First-principles data

1. Ni, (111) film, about 14 Å thick: DFT-PBEsol theoretical energy gap 0.00 eV